Simulation summary

compound	case	theory	remark	result
oxygen vacancy in Mo(110)/a-Al₂O₃/Mo(110) stack	7.4 Å from the electrode's outer plane at interface 1, in the amorphous Al2O3, at a site bonded to 3 Al, 8.9×10¹³ per cm²	LAK	one site in one model; another charge is nearly as low; unstable Bader basins	ΔN_Bader of the electrode due to the defect (positive for electrons gained) 0.12
gas-phase ion-pair formation e⁻ + W(CO)4(CNMe) → W(CO)3(CNMe)⁻ + CO⁺ + e⁻	CNMe: methyl isocyanide	B2GP-PLYP-D3(BJ)//ωB97X-D3(BJ)	not checked against measurements	0 K thermochemical threshold energy 14.52 eV